First-principles data

When a vacant O site in Sr2GaTaO6 (I4/m, no. 87) is calculated with the study of a defect (r2SCAN, against HSE06's band edges), the formation energy of the defect with the Fermi level at mid-gap, under growth conditions that favour it is 0.75 eV.
We ran HSE06 on La24Ti7SbO48 (Cm, no. 8) and found that its E_form is -3.40 eV per atom.
We ran r2SCAN on Rb2GeTeO6 (Imma, no. 74) and found that its K_0 is 129 GPa.
We ran r2SCAN on the BaAg2In2 (0 0 1) surface (Pnma, no. 62) and found that its vacuum work function is 2.85 eV.
When Ga in dilute solid solution in Y2Ge5 (Pmmn, no. 59) is calculated with r2SCAN, the enthalpy of solution of Ga is -0.01 eV, the solution energy of Ga at the solubility limit is 0.14 eV and the misfit volume of Ga is 1.5 Å³.
We ran r2SCAN+U on Na5Mn2(CO3)2(PO4)2 (P-1, no. 2) (remark: the magnetic order is undecided) and found that its net magnetic moment μ is 0.36 μB/atom.
When the Mo2MnB2 (2 1 0) surface (P4/mbm, no. 127) is calculated with r2SCAN, the vacuum work function is 4.56 eV.
When Sc3BO6 (Pnma, no. 62) is calculated with r2SCAN+rVV10, the E_form is -3.59 eV per atom.